Task: estimate the DFT-r2SCAN result for VFeCo4Ga2 (space group I41/amd).
Answer: mean screening shift of Co 2p3/2 -0.14 eV